Within PBEsol, Mg3BiPAs2 (P-6m2) (at 1.5 GPa) is found to have a cell length a of 4.593 Å, a c lattice constant of 10.81 Å, a density of 3.891 g/cm³, an average nearest-neighbor distance ⟨dNN⟩ of 2.555 Å, a shortest P nearest-neighbour distance of 2.638 Å and a first-shell P bond distance (max.) of 2.652 Å.
Within PBEsol, In4PAsSb2 (Cm) (+2% biaxial strain in the (001) plane) (remark: doubtful) is found to have a D(E) averaged from about 0.2 eV below to about 0.2 eV above EF of 0.040 states/eV per atom.
Within HSE03, CuGaW2O8 (copper gallium tungsten oxide) (P2) (+3% biaxial strain in the (001) plane) is found to have a theoretical electronic band gap of 1.30 eV.
Within LDA, Ru2Cl5Br (Amm2) (+3% biaxial strain in the (001) plane) is found to have a theoretical electronic band gap of 0.00 eV.